Calculated properties

1. SrAl2Ge2 in P-3m1, no. 164, (0001) face, terminated by Al over Ge: r²SCAN surface formation energy 0.8 J/m2